- ferroelectric orthorhombic hafnia, nearest-neighbor C_O–V_O pair, charge -1, spin 1/2, on the O site with 3 Hf at a mean 2.10 Å and the O site with 4 Hf at a mean 2.18 Å, about C1 symmetry, nucleus: O with 3 Hf at 2.05 to 2.17 Å, 3.74 Å from the atom with the most spin: r2SCAN on HSE06 geometries (remark: this charge is never the stable one; the electron may be partly the host's own) quadrupole coupling eQVzz/h of ¹⁷O 1.53 MHz, net spin on the atom (in its Voronoi cell) 0.040 electrons
- α-quartz silica, nearest-neighbor P_Si–H_i pair, charge -1, spin 1/2, about C1 symmetry, nucleus: O with 1 Si at 1.59 Å and 1 P at 1.72 Å, 1.72 Å from the atom with the most spin: r2SCAN on HSE06 geometries (remark: this charge is never the stable one) quadrupole coupling eQVzz/h of ¹⁷O -5.59 MHz, net spin on the atom (in its Voronoi cell) 0.071 electrons